Simulation summary

Task: estimate the r2SCAN result for an N vacancy near the interface of Si3N4 on the polar faces of Al0.25Ga0.75N (1.4 Å into the amorphous Si3N4 from interface 2, the N face, (000-1), of Al0.25Ga0.75N against Si3N4, at a site bonded to 3 Si) (remark: one site in one model; not converged with the cell's size; the same calculation in HSE06 missed its lab check).
Answer: trap energy ET − EV for the +1/-1 transition, with respect to the Al0.25Ga0.75N valence band 2.35 eV

Q: What does r2SCAN give for interstitial H near the interface of Al2O3 on Al0.25Ga0.75N(0001) (1.4 Å into the amorphous Al2O3 from interface 1, the Ga face, (0001), of Al0.25Ga0.75N against Al2O3, bonded to 1 H at charge +1, bonded to 1 Al + 1 Ga at charge -1) (remark: one site in one model; the defect moves or rebonds away from this site; its depth differs with its charge; the same calculation in HSE06 missed its lab check)?
A: The trap energy ET − EV for the +1/-1 transition, with respect to the Al0.25Ga0.75N valence band is 2.31 eV.